Computed values

ordered In0.25Al0.75P in P-43m, Cu_i, alloy with an ordered atomic arrangement by DFT-HSE06 (remark: a lower state may be missing; this method missed its lab check) → highest stable charge state 1 e, lowest stable charge state q 0.00 e
ZrSiO4 in I41/amd, Cr on Si's site by DD-RSH-CAM (remark: this method missed its lab check) → highest stable charge state 2 e, lowest stable charge state q -2 e
ordered In0.5Al0.5P in P-4m2, Be_Al by DFT-HSE06 (remark: not checked against measurements) → highest stable charge state 0.00 e, lowest stable charge state q -1 e
rhombohedral Sb2Te3 in R-3m, Pt on Sb's site by DFT-HSE06 (remark: a charge may not be stable; a further charge may be stable; this method missed its lab check) → highest stable charge state 1 e
CuAu-ordered Ga0.5Al0.5As, Pt_i, alloy with an ordered atomic arrangement by DD-RSH-CAM (remark: a lower state may be missing; a further charge may be stable; this method missed its lab check) → highest stable charge state 1 e, lowest stable charge state q 0.00 e
monoclinic HfO2, Sr_Hf by DFT-HSE06 (remark: a charge may not be stable; a further charge may be stable) → highest stable charge state 0.00 e
ferroelectric LiTaO3 in R3c, Ag_Ta by r2SCAN with HSE06 band edges (remark: a further charge may be stable; the carriers may be the host's own; a charge may not be stable) → highest stable charge state 4 e
normal spinel MgAl2O4, Ni_Al by r2SCAN with HSE06 band edges (remark: a further charge may be stable; this method missed its lab check) → highest stable charge state 1 e, lowest stable charge state q -1 e
CaF2 in Fm-3m, interstitial Co by DFT-HSE06 (remark: a lower state may be missing; a further charge may be stable; the carriers may be the host's own; a charge may not be stable; this method missed its lab check) → highest stable charge state 3 e
monoclinic As2Te3, Ni_i by r2SCAN+rVV10 with HSE06 band edges (remark: a lower state may be missing; a further charge may be stable; a charge may not be stable; this method missed its lab check) → highest stable charge state 2 e, lowest stable charge state q 0.00 e
ScAl7N8 in Cm, interstitial Ag, an ordered alloy by DFT-HSE06 (remark: a lower state may be missing; a charge may not be stable; the carriers may be the host's own; this method missed its lab check) → highest stable charge state 2 e
luzonite Ga0.75Al0.25As, Mn_Ga, alloy with an ordered atomic arrangement by DD-RSH-CAM (remark: a further charge may be stable; this method missed its lab check) → highest stable charge state 0.00 e, lowest stable charge state q -1 e
ζ-Nb2O5, Br_O, 4e position, CN = 2 (Nb), average neighbour distance 1.93 Å by DFT-HSE06 (remark: a further charge may be stable; this method missed its lab check) → highest stable charge state 7 e, lowest stable charge state q 0.00 e
MgZnSe2 in P-4m2, Pt on Mg's site, an ordered alloy by DFT-HSE06 → highest stable charge state 1 e
cubic Dy2O3, Br_O by DD-RSH-CAM (remark: a lower state may be missing; a further charge may be stable; this method missed its lab check) → highest stable charge state 1 e, lowest stable charge state q -1 e
Al7BN8 in Cm, Li_i, alloy with an ordered atomic arrangement by DD-RSH-CAM (remark: a lower state may be missing; the carriers may be the host's own; a further charge may be stable; this method missed its lab check) → highest stable charge state 1 e, lowest stable charge state q 0.00 e
zinc-blende AlP, Pt_i by DFT-HSE06 (remark: a lower state may be missing; a charge may not be stable; this method missed its lab check) → highest stable charge state 2 e
wurtzite CdSe in P63mc, Bi on Se's site by r2SCAN+rVV10 with HSE06 band edges (remark: a charge may not be stable; this method missed its lab check) → highest stable charge state 3 e
YAG (Y3Al5O12) in Ia-3d, Au on Y's site by DFT-HSE06 (remark: the carriers may be the host's own; a charge may not be stable) → highest stable charge state 2 e
ordered Ga0.875Al0.125As in F-43m, Pb_Al, alloy with an ordered atomic arrangement by DD-RSH-CAM (remark: this method missed its lab check) → highest stable charge state 1 e, lowest stable charge state q 0.00 e
Ga3AlP4 in P-43m, interstitial W, an ordered alloy by DFT-HSE06 (remark: a lower state may be missing; a charge may not be stable; this method missed its lab check) → highest stable charge state 3 e
ordered AlSb0.5As0.5 in P-4m2, Li_Al, alloy with an ordered atomic arrangement by DD-RSH-CAM (remark: a further charge may be stable) → highest stable charge state 0.00 e, lowest stable charge state q -2 e
ordered ZnSe0.25S0.75 in P-43m, Cl_Se, alloy with an ordered atomic arrangement by r2SCAN with HSE06 band edges (remark: this method missed its lab check) → highest stable charge state 1 e, lowest stable charge state q 0.00 e
zinc-blende ZnS, B_i by DD-RSH-CAM (remark: a lower state may be missing; a further charge may be stable; this method missed its lab check) → highest stable charge state 3 e, lowest stable charge state q -1 e